{"formula": "SiGeN₂O", "sg": "#4", "xc": "DFT-PBE", "remark": "doubtful: it includes the strain energy of another functional's geometry", "energy of mixing from Si2N2O and Ge2N2O in the Cmc21 structure [meV/atom]": 4.234}